Calculated properties

Formula & Space group & Method & Volume per atom [Å³/atom] \\
\hline
In2AlGaS2Te2 & C2 & DFT (PBEsol) & 26.9 \\
CaFe2As2 & Fmmm & MACE-MPA-0 (machine-learned potential) & 16.0 \\